* ScInN2 [Pmmn]: r2SCAN lowest zone-center optical phonon frequency (negative if imaginary) 117.1 cm⁻¹, directionally averaged lattice thermal conductivity κ_L at 300 K 13.00 W m⁻¹ K⁻¹, average κ_L at 300 K (isotopically pure) 13.01 W m⁻¹ K⁻¹